Computed values

compound	space group	case	method	remark	net moment [μB/atom]
Pb2RuBiO6(001) surface	No. 14	12.5 Å film	r²SCAN+rVV10	not the ground state	0.30